DFT results

SnSiC2 (space group P63mc, #186) by r²SCAN => volume 13 Å³ per atom